When the removal of one surface atom as SiH3(g) on initially unpassivated 4H-SiC(11$\bar{2}$0) with 18.6 nm⁻² adsorbed H (lateral cell area of 1.07 nm²) is calculated with RPBE//r2SCAN+rVV10 (remark: not checked against measurements; a rebuilt layer, which a real surface needn't reach; an upper bound), the removal energy (at the easiest site found, with any ligands taken from the surface) is 2.47 eV. When Au$_\text{i}$ diffusion in cubic zirconium monocarbide (ZrC) (Fm$\bar{3}$m) is calculated with PBEsol on r2SCAN geometries (remark: not checked against measurements), the migration barrier (in all three dimensions) is 3.07 eV, the solution energy at the highest saddle (against bulk Au) is 9.87 eV, the energy of the true interstitial above the lowest form, where it takes a host atom's site is 2.49 eV and the migration barrier as a true interstitial, never resting on a host atom's site is 0.57 eV.